Q: What does PBEsol on HSE06 bands+SOC give for GaAlAs2 (gallium aluminum arsenide) (P3m1) (+0.5% biaxial strain in the (0001) plane) (remark: doubtful)?
A: The hole mobility at 300 K (normal to the strained plane) is 179.2 cm²/(V s).

Task: estimate the PBEsol on HSE06 bands+SOC result for HfSnS4 (P3m1) (-0.75% biaxial strain in the (0001) plane) (remark: doubtful).
Answer: hole mobility at 300 K (normal to the strained plane) 1.303 cm²/(V s)